First-principles data

Q: What does AMSET without the carriers' screening of phonons (r2SCAN's bands fitted to HSE06's, with spin-orbit coupling) give for ordered Mg$_{0.2}$Cd$_{0.8}$Se in I-4?
A: The polar optical phonon (POP) fraction of intrinsic hole scattering at 600 K is 95 %, the best-to-worst-axis S²σ ratio at 600 K from AMSET, at the hole concentration that maximises the best-axis S²σ is 1.1, the AMSET best-axis power factor S²σ at optimal hole doping at 600 K is 8.4 μW/(cm K²), the σ (p = 10¹⁹ cm⁻³, 600 K, AMSET) is 13 S/cm and the hole mobility at p = 10¹⁹ cm⁻³ and 600 K (AMSET) is 8 cm²/(V s).

Task: estimate the r2SCAN+rVV10 result for Sc2Si2O7 in P43212.
Answer: E$_{form}$ -3.47 eV atom⁻¹

Task: estimate the r2SCAN+rVV10 result for Bi$_{2}$Te in P-3m1.
Answer: E$_{form}$ -0.01 eV atom⁻¹

Task: estimate the DFT (r2SCAN) result for Sc$_{2}$IrPt in Fm-3m.
Answer: magnetic moment 0.00 μB/atom

Task: estimate the DFT (r2SCAN) result for SrHgZn$_{4}$ in P-6m2.
Answer: density 7.69 g cm⁻³, signed distance to the hull of all other phases (positive above) 103 meV per atom, cohesive energy per atom 1.57 eV atom⁻¹ and DOS at the Fermi level 0.35 per eV per atom

Q: What does DFT (r2SCAN) give for the (321) face of UCo in I2$_{1}$3 (spin-unpolarized)?
A: The surface energy is 2.24 J m-2.

Q: What does PBE0 give for BaMg$_{4}$SnBi$_{2}$ in R-3m?
A: The mean atomic volume is 31.0 Å³/atom.

Q: What does phonons at Γ and the response to a field (r2SCAN) give for AgCuZn$_{2}$Au$_{2}$Si$_{2}$Te$_{8}$ in P-4 (temperature: 600, bands: hse06, carriers: holes, doping: 19)?
A: The zero-frequency dielectric constant ε(0) given to AMSET is 14.7 and the effective polar-optical-phonon (POP) energy is 14 meV.

Task: estimate the phonons alone in r2SCAN, at 300 K result for RbZr$_{5}$N$_{6}$ in P-3m1.
Answer: electronic mean free path ℓ at T = 300 K calculated with r²SCAN 2.6 nm

Q: What does DFT (r2SCAN) give for Y$_{2}$Cu$_{2}$Ge$_{3}$ in Cmcm?
A: The compression modulus is 102 GPa.

Q: What does strained cells' levels (r2SCAN, without spin-orbit coupling) give for MgAs$_{2}$Te$_{2}$Se$_{2}$ in R-3m (temperature: 300, bands: hse06, carriers: electrons, doping: 19)?
A: The deformation potential constant E$_{1}$ for electrons is 2.2 eV.

Task: estimate the r2SCAN+rVV10 result for ZnIrSbSeS in Pca2$_{1}$.
Answer: elastic shear modulus 64 GPa and modulus of elasticity in tension 161 GPa